{"formula": "InGaZnO4 (amorphous)", "case": "Zn atom (neighbours O at 1.94, 2.08 and 2.10 Å; H at 1.60 Å; nearest metal In at 2.88 Å; 1.6 Å from the defect) at interstitial H (charge -1; as H on metal; nearest metals Zn at 1.6 Å, In at 2.0 Å, Zn at 2.5 Å, Zn at 2.5 Å and Ga at 3.0 Å)", "xc": "HSE06 on r2SCAN geometries", "remark": "such values missed their lab check; a learned potential made the glass; usually not the lowest form at this charge; the sign means little, as η is near 1", "C_Q (e²qQ/h) of ⁶⁷Zn [MHz]": -36.5, "EFG tensor asymmetry": 0.95}
{"formula": "amorphous indium gallium zinc oxide with an atomic ratio of In:Ga:Zn = 1:3:6", "case": "Zn atom (bonded to 4 O at 1.85 to 2.13 Å), defect-free, melt-quenched sample 3", "xc": "r2SCAN meta-GGA", "remark": "such values missed their lab check; a learned potential made the glass; the sign means little, as η is near 1", "C_Q (e²qQ/h) of ⁶⁷Zn [MHz]": 30.1, "EFG tensor asymmetry": 0.99}
{"formula": "gas-phase fragmentation of Si(SiH3)Cl⁺ to Cl⁺ and neutral Si(SiH3)", "xc": "ωB97M-V//ωB97X-D3(BJ)", "remark": "not checked against measurements", "fragmentation energy at 0 K [eV]": 9.26}
{"formula": "HfZrO4", "sg": "Pc, #7", "case": "Ti-on-Hf substitution, polar orthorhombic phase, Hf and Zr in alternate (001) planes, charge +2, spin 1, about C1 symmetry, nucleus: Zr with 7 O at 2.10 to 2.23 Å, 2.19 Å from the atom with the most spin", "xc": "r2SCAN on HSE06 geometries", "remark": "hardly checked against measurements for such a metal; a lower, rearranged state exists; the isotropic part is numerically unsure by about 3 MHz; the isotropic part lacks core polarization; in a test radical the isotropic part was over 25% off the all-electron value", "isotropic component of the ⁹¹Zr hyperfine tensor [MHz]": 5.44}
{"formula": "[MoF7]⁻ in aqueous solution", "case": "capped octahedral, singlet", "xc": "ωB97M-V/SMD//B3LYP-D4 with no outer waters", "Mo partial atomic charge (IAO) [e]": 2.37, "IAO charge per coordinated F (avg.) [e]": -0.48}
{"formula": "Si–O bond scission in SiF3-OSiF3, a molecular model of SiO2, via acidic hydrolysis with H3O⁺ in water", "case": "1 M etchant, 3 more waters treated explicitly, associative channel", "xc": "r2SCAN-D4/SMD//B3LYP-D4", "remark": "this method missed its lab check; the vibrations don't confirm a saddle; probably too high, as the hydronium must stay beside the bond", "Gibbs free energy of the first transition state (Si-O bond formation and H transfer) relative to the separated reactants at 25 °C [kJ mol⁻¹]": 49.2}
{"formula": "Ag", "sg": "Fm-3m, #225", "case": "C at an interstitial site", "xc": "RPBE + defect scattering theory", "dilute-limit defect resistivity per at.% [μΩ cm per at.%]": 10.1}
{"formula": "aluminum substituted on the hafnium site at the 180° domain wall on (100) in ferroelectric Pca2_1 HfO2", "case": "tetragonal mode preserved across the wall, polar layers in registry, charge state -1, defect at (0.5, 0, 0.5) in the nonpolar parent cell, one defect per 51 Å² of wall", "xc": "LDA on r2SCAN+rVV10 geometries", "remark": "not checked against measurements; the wall slides freely from some places; the fixed cell favours places midway through a step; the wall is held partway through a step, so it depends on the defects' spacing; uncorrected for its images' field, which can attract the wall", "E_bind (defect–wall, positive when attractive) [eV]": 0.488}
{"formula": "rutile SnO2", "case": "tin monovacancy (V_Sn), in the q = -4 charge state", "xc": "r2SCAN meta-GGA", "remark": "a lower structure may have been missed; this charge state may not be the stable one", "vacancy–O distance (2 nearest O atoms) [Å]": 2.12, "vacancy–O distance (3rd to 6th nearest O atoms) [Å]": 2.23}
{"formula": "hexagonal La2O3", "case": "Al-on-La substitution, charge +1, spin 1/2, about Cs symmetry, nucleus: Al with 4 O at 1.80 to 1.81 Å, part of the defect, 3.39 Å from the atom with the most spin", "xc": "r2SCAN on HSE06 geometries", "remark": "the isotropic part lacks core polarization", "²⁷Al isotropic hyperfine coupling constant [MHz]": -2.29, "²⁷Al anisotropic hyperfine constant b (A∥ = a + 2b) [MHz]": 0.49}
{"formula": "wurtzite ZnO", "sg": "P6_3mc, #186", "case": "Na interstitial migration, path: the lowest for long-range travel within one plane, charge +1", "xc": "r2SCAN meta-GGA", "remark": "a rival form or path lies close; not checked against measurements", "Em(ΔV/V0 = -1.5%, hydrostatic strain) [eV]": 1.006, "Em(ΔV/V0 = +1.5%, hydrostatic strain) [eV]": 0.862, "Em at -2% biaxial (001) in-plane strain [eV]": 0.775, "Em at +2% biaxial (001) in-plane strain [eV]": 1.080, "Em under [100] uniaxial stress at -1% strain (most favourable orientation) [eV]": 0.911, "Em under [100] uniaxial stress at +1% strain (most favourable orientation) [eV]": 0.951}
{"formula": "SiO2 on Si0.5Ge0.5(001) pseudomorphic to Si", "case": "Si atom (bonded to 4 O at 1.62 to 1.63 Å; 4.1 Å into the amorphous SiO2 from the interface) in a stack", "xc": "PBEsol ΔSCF on HSE06 geometries", "remark": "atoms' shifts narrowly missed their lab check; one small model of the interface; the alloy is an ordered stand-in; the frozen core made Si's shifts 12% too large in test molecules; includes this model's interface dipole", "Si 2p BE shift (reference: mean peak position inside the Si0.5Ge0.5) [eV]": 4.11, "initial-state shift ΔEB of the Si 2p level relative to its mean in the interior of the Si0.5Ge0.5 [eV]": 1.75, "final-state contribution to the Si 2p core-level shift relative to the mean line inside the Si0.5Ge0.5 [eV]": 2.36}
{"formula": "the gas-phase dissociative ionization e⁻ + TaCl4(OSiH3) → TaCl4⁺ + SiH3O + 2 e⁻", "xc": "PBE0-D3(BJ)//ωB97X-D3(BJ)", "remark": "not checked against measurements", "0 K thermochemical threshold energy [eV]": 11.74}
{"formula": "Co", "sg": "Fm-3m", "case": "Mn-Mn pair (Mn on Co's site), 108-site supercell, 3.52 Å apart, on lattice sites 3.51 Å apart, sharing 4 host neighbours, parallel moments", "xc": "r2SCAN meta-GGA", "remark": "this method missed its lab check on indium's pairs in Cu and Ag; r2SCAN overstates cobalt's moment", "E_bind (> 0 attractive, < 0 repulsive) [eV]": -0.053}
{"formula": "TaRhTe4", "sg": "Pmn2_1, #31", "case": "r2SCAN-optimized geometry with lattice parameters a < b < c", "xc": "r2SCAN meta-GGA", "remark": "without dispersion, so weakly bound layers or chains may lie too far apart; its Fermi surface is small, so slight doping could change this greatly", "G/A (ballistic) across (001) [×10¹⁵ S/m²]": 0.0225, "G/A (ballistic) across (100) [×10¹⁵ S/m²]": 0.0619, "G/A (ballistic) across (010) [×10¹⁵ S/m²]": 0.0199, "G/A (ballistic) across (110) [×10¹⁵ S/m²]": 0.0596, "G/A (ballistic) across (101) [×10¹⁵ S/m²]": 0.0605, "G/A (ballistic) across (011) [×10¹⁵ S/m²]": 0.0220}
{"formula": "IrAl", "sg": "Pm-3m, #221", "case": "iridium atoms randomly occupying aluminum lattice sites, defect-to-lattice-site ratio 6.1:100, corresponding to 12% of the aluminum positions", "xc": "DFT (PBEsol)", "remark": "a cell changed shape, which a film might not allow", "typical nearest-neighbour Al–Al separation [Å]": 2.89, "typical separation of Al from its nearest Ir neighbour [Å]": 2.54, "typical nearest-neighbour Ir–Ir separation [Å]": 2.73}
{"formula": "α-cristobalite SiO2(101) with a single-silanol density of 4.9 nm⁻²", "case": "gain peak (mostly the antisymmetric deformation of CH3 bonded to Si) in the infrared difference spectrum (after less before, reacting groups only, field normal to the surface, 20 cm-1 line width) of the step O-H* + SiMe3Cl → O-SiMe2Cl* + CH4, lateral cell size 1.6 nm²", "xc": "r2SCAN+rVV10", "remark": "such values missed their lab check in r2SCAN+rVV10; the product may have lower forms", "harmonic frequency [cm^-1]": 1443}
{"formula": "cubic BAs", "case": "O at an interstitial site, electrically neutral, 1x10^20 defects/cc", "xc": "r2SCAN + T-matrix and Boltzmann transport", "remark": "this method missed its lab check; rough, as an atom is too loosely held to be harmonic", "phonon thermal conductivity degradation (T = 300 K) [%]": 85, "increase in thermal resistivity at 300 K [m K/kW]": 4.0}
{"formula": "interstitial Ga in amorphous AlN", "case": "q = +2, midgap Fermi level, mean over the most stable site in each supercell", "xc": "HSE06 on r2SCAN geometries", "remark": "not checked against measurements; a learned potential made the glass; charge or spin leaves the guest in some cells", "solution energy relative to a free gallium atom [eV]": -0.72}
{"formula": "adsorbate-free Ru (0001) facet", "case": "Si atom (bonded to O and 3 C) of intact adsorbed SiMe3(OH), surface concentration Γ = 0.99 nm⁻²", "xc": "r2SCAN+rVV10", "bonded Si–O distance [Å]": 1.70, "Si-C bond length (min) [Å]": 1.85, "longest Si–C bond length [Å]": 1.86, "Δz above the uppermost heavy atom of the adsorbate-free surface [Å]": 3.6}
{"formula": "wurtzite-type GaN", "case": "(0001) layer biaxially strained by +3%", "xc": "DFT-LDA", "remark": "not checked against measurements", "c-axis longitudinal acoustic velocity with piezoelectric stiffening [km/s]": 7.74}
{"formula": "hexagonal WC", "sg": "P-6m2", "xc": "optB88-vdW//rev-vdW-DF2", "remark": "not checked against measurements", "formation free energy at 200 °C including harmonic vibrational contributions [eV per atom]": -0.196, "formation free energy at 300 °C including harmonic vibrational contributions [eV per atom]": -0.194, "formation free energy at 400 °C including harmonic vibrational contributions [eV per atom]": -0.192}
{"formula": "gaseous SiH3(SH)", "case": "name: (sulfanyl)silane", "xc": "CCSD(T)//ωB97X-D3(BJ)", "remark": "not checked against measurements; the ion is at best metastable", "adiabatic electron affinity (EA_a) [eV]": -0.56, "vertical photodetachment energy of the anion [eV]": 1.08}
{"formula": "one Sn atom on free-standing graphene with a 555-777 divacancy", "xc": "RPBE on r2SCAN+rVV10 geometries", "remark": "the same calculation in r2SCAN+rVV10 missed its lab check", "binding energy at the global-minimum site with respect to the free atom, positive if bound [eV]": 1.67, "relative energy of the permeation transition state (reference: isolated atom) [eV]": 5.78, "lowest-energy-site energy with respect to an adatom on the pristine monolayer [eV]": -1.70, "energy at the through-sheet saddle point with respect to an adatom on the defect-free sheet [eV]": 5.75}
{"formula": "phosphosilicate glass (P/Si molar ratio 0.125, simulated as Si32P4O74)", "case": "reaction P=O + H2O → P(OH)-OH of one molecule with one P=O bond, at one 1.45 Å bond picked for a low transition state, with the attacked P bonded to 4 O, and the double bond's O to 1 P, before the molecule comes", "xc": "r2SCAN+rVV10", "remark": "the glass is a bond-switching model", "atoms-in-molecules (AIM) charge on the P undergoing attack [e]": 3.76, "Bader charge of the double-bond O [e]": -1.46}
{"formula": "Mg-doped layered hexagonal ZnO (50% of cation sites, layers held flat)", "case": "Zn24Mg24O48 SQS supercell, one configuration, coherent with wurtzite (0001) at -3% biaxial strain", "xc": "r2SCAN meta-GGA", "remark": "not checked against measurements", "lattice constant a [Å]": 3.156, "cell length c [Å]": 5.286}
{"formula": "ZB InP", "case": "Bi-on-P substitution, electrically neutral, 1x10^20 defects/cc", "xc": "HSE06 (partly with r2SCAN force constants) + T-matrix and Boltzmann transport", "remark": "the same calculation in r2SCAN missed its lab check", "average phonon-defect scattering rate at 0.5 THz due to force-constant changes only [ns⁻¹]": 0.011, "average phonon-defect scattering rate at 1 THz due to force-constant changes only [ns⁻¹]": 0.30, "average phonon-defect scattering rate at 1.5 THz due to force-constant changes only [ns⁻¹]": 8.7, "average phonon-defect scattering rate at 2 THz due to force-constant changes only [ns⁻¹]": 49, "average phonon-defect scattering rate at 3 THz due to force-constant changes only [ns⁻¹]": 30}
{"formula": "Sc-doped layered hexagonal GaN (25% of cation sites, layers held flat)", "case": "Ga36Sc12N48 SQS supercell, one configuration, coherent with wurtzite (0001) at 0% biaxial strain", "xc": "r2SCAN meta-GGA", "remark": "not checked against measurements", "total energy difference with respect to the wurtzite-phase film [meV per formula unit]": 385.7}
{"formula": "Ti on S's site in free-standing monolayer 2H-WS2", "xc": "rev-vdW-DF2", "remark": "a lower bound, as the guest's own compounds aren't counted; not checked against measurements", "W-rich formation energy for charge state q = 0, with titanium supplied from its hcp metal [eV]": 1.88, "S-rich formation energy for charge state q = 0, with titanium supplied from its hcp metal [eV]": 3.13}
{"formula": "Al3Ti (001) surface", "sg": "I4/mmm, #139", "case": "outer planes as cut: Al2/AlTi/Al2/AlTi at depths of 0.0/2.2/4.3/6.5 Å, axes: 3.8 × 3.8 × 8.6 Å", "xc": "rev-vdW-DF2", "remark": "not checked against measurements", "workfunction [eV]": 4.38}
{"formula": "gas-phase dissociative electron attachment e⁻ + GaHEt → GaEt + H⁻", "xc": "CCSD(T)//ωB97X-D3(BJ)", "remark": "not checked against measurements", "0 K thermochemical threshold energy [eV]": 0.89}
{"formula": "native oxide of molybdenum, modeled as amorphous MoO3 with 4.1 OH per nm²", "case": "reaction O-H* + MoO2Cl2 → O-MoO2Cl* + HCl at a full inhibitor layer of 3-hexyne (bound by hexyne + H* → C6H11*; 2.7 per nm²), less one molecule per cell,, surface cell area 1.46 nm², p = 10 Pa", "xc": "transition-state theory on r2SCAN+rVV10", "remark": "not checked against measurements; from a constrained structure, not a true saddle; one patch of a glass that a learned potential made; the products lie above the transition state; with estimated vibrations", "Arrhenius activation energy Ea with the adsorbed state as initial state, T = 400 °C [eV]": 0.73, "log10(A / s⁻¹) for the reaction from the adsorbed state at 400 °C": 13.2, "log k (base 10, k in s⁻¹) for the surface reaction from the adsorbed state at 400 °C": 7.8, "log10 of the reaction probability per impingement at T = 400 °C": -5.2}